Simulation summary

## Mn₃Sn (P6₃/mmc)
r2SCAN+rVV10 results
longitudinal wave velocity vl: 4.26 km/s
transverse sound velocity: 2.44 km/s
Debye temp.: 318 K

## yellow indium monochloride
AM05 results
calculated min. direct gap: 2.12 eV